Within rev-vdW-DF2, an ordered monolayer of the phosphonic acid C4H11O3P (R-PO(OH)2 → RPO3* + H2, R = butyl) on bare W(110) surface (molecular coverage 4.04 nm⁻², 2 per periodic cell) is found to have a N_gauche in the tails of 0 per cell, an avg. no. of bonds to substrate of 3 per molecule and an average O(molecule)–W(surface) bond distance of 2.06 Å.
An ordered monolayer of the phosphonic acid C12H27O3P (R-PO(OH)2 → RPO3H* + ½ H2, R = dodecyl) on bare Mo(110) surface (molecular coverage 3.58 nm⁻², 1 per periodic cell) was studied in rev-vdW-DF2, where its N_gauche in the tails equals 0 per cell, its avg. no. of bonds to substrate equals 3 per molecule and its average O(molecule)–Mo(surface) bond distance equals 2.23 Å.
An ordered monolayer of the thiol C12H26S (R-SH → RS* + H*, R = dodecyl, H* on a surface anion) on clean (0001) facet of α-phase Al2O3 (molecular coverage 3.41 nm⁻², 2 per periodic cell) was studied in rev-vdW-DF2, where its N_gauche in the tails equals 0 per cell, its avg. no. of bonds to substrate equals 1 per molecule and its average S(molecule)–Al(surface) bond distance equals 2.21 Å.
An ordered monolayer of the alcohol C8H18O (R-OH → RO* + H*, R = octyl, H* on a surface anion) on bare anatase TiO2(101) (5.17 molecules per nm², 2 per cell) was studied in rev-vdW-DF2 (remark: protons moved, so the layer isn't quite the equation's product), where its N_gauche in the tails equals 0 per cell, its avg. no. of bonds to substrate equals 1 per molecule and its average O(molecule)–Ti(surface) bond distance equals 2.07 Å.